Computed values

Ca₂AsCl (R3̄m) was studied in r2SCAN+rVV10, where its magnetic moment per atom equals 0.00 μ_B/atom.

Within DFT (r2SCAN), the (301) surface of LaPdGe (Pnma) is found to have an electron work function of 2.78 eV.

Within DFT (r2SCAN), YCuO₃ (P6₃/mmc) is found to have a crystal density of 5.45 g/cm^3, a formation energy ΔEcp relative to the most competing phases of 77 meV/atom, a cohesion energy of 5.54 eV atom⁻¹ and a DOS at EF of 0.15 per eV per atom.

Within RPBE with the computational hydrogen electrode, Rh/Ir(111) at +2% strain is found to have an oxygen reduction overpotential of 1.19 V.

Within hybrid DFT (HSE06), TiNF (R3̄m) is found to have a calculated minimum direct band gap of 3.06 eV.

Within DFT (PBEsol), AlAsO₄ (Cmcm) is found to have an E_f of -2.00 eV atom⁻¹. When AlAsO4 (P3121) is measured, the formation enthalpy is -1431.1 kJ/mol (298.15 K).

Cu₆GaAl (Pmm2) was studied in DFT (r2SCAN), where its crystal density equals 8.21 g/cm^3, its formation energy ΔEcp relative to the most competing phases equals 2 meV/atom, its cohesion energy equals 3.88 eV atom⁻¹ and its DOS at EF equals 0.30 per eV per atom.

Within r2SCAN, as-grown Si:B (B concentration 10^19.5 cm⁻³, growth at 1200 °C) is found to have a common logarithm of the number of holes per cubic centimeter of 19.50 and a dopant chemical potential relative to saturation of -0.266 eV.